Calculated properties

1. coesite (SiO2), -0.5% isotropic strain within the (010) plane: PBEsol+D3(BJ) calculated band gap 5.81 eV [experiment: unstrained SiO2 (phase not stated): band gap = 8.95 eV]
2. KNa2ZnH5 (Immm, No. 71), -0.5% isotropic strain within the (001) plane: TASK calculated band gap 2.62 eV
3. AlSnTe3 (P-31m, No. 162): DD-r²SCANH calculated band gap 1.15 eV
4. ZrSi2C3 (Imm2): DFT-LDA calculated band gap 0.34 eV
5. SrPb2F6 (Immm, No. 71): r2SCAN meta-GGA calculated band gap 4.97 eV
6. YSc3Al4Sn4 (Cm, No. 8): r2SCAN meta-GGA calculated band gap 0.00 eV
7. La4O4TeS (Cmmm, No. 65): r2SCAN meta-GGA calculated band gap 2.80 eV
8. RbNa2BN2 (I4/mmm, No. 139): DD-r²SCANH calculated band gap 4.55 eV
9. ordered RbMgP0.5Sb0.5 (P4mm, No. 99): evGW0@r²SCAN calculated band gap 2.17 eV
10. YLu2F3Br6 (C2/m), +1% uniaxial strain along [001]: HSE06+D3(BJ) calculated band gap 4.84 eV
11. KLaTi2O6 (P4/mmm): HSE06 hybrid DFT calculated band gap 3.34 eV
12. BaLaF5 (C2/c, No. 15): BEEF-vdW calculated band gap 6.06 eV
13. Mn2FeNi (Pmm2, No. 25): DFT (PBEsol) calculated band gap 0.00 eV
14. HgSiF6 (R-3, No. 148): HSE06 hybrid DFT calculated band gap 5.31 eV
15. CuAl2-type Ta2Ni: HSE12 calculated band gap 0.00 eV [experiment: band gap = 0 eV (C16, a metal, no gap)]
16. Y2FeZnC (P4/mmm, No. 123), under uniaxial strain of +1.2% in the [110] direction: vdW-DF3-opt1 calculated band gap 0.00 eV
17. MoS3 (Imma, No. 74): PBEsol+U calculated band gap 0.00 eV
18. ScTiP2 (R-3m, No. 166): DFT-LDA calculated band gap 0.00 eV
19. NiPdZn2As2 (P-4m2, No. 115): HSE12s calculated band gap 0.00 eV
20. Sr3Be3SbAs2H3 (R3, No. 146): DFT (PBEsol) calculated band gap 1.36 eV
21. Li2CdSiSe3Te (Cm): DFT (PBEsol) calculated band gap 1.38 eV
22. Sc2YAlO6 (R-3, No. 148): HSE06 hybrid DFT calculated band gap 6.11 eV
23. Nb2Mo2CN2 (Imm2, No. 44): optB88-vdW calculated band gap 0.00 eV
24. ordered GaTe0.5S0.5 (P-3m1, No. 164), +2.25% [1-100]/[0001] shear strain: HSEsol calculated band gap 1.44 eV